post-aragonite calcium carbonate by TASK (remark: doubtful) → harmonic mean of the directional hole effective masses 1.494 m₀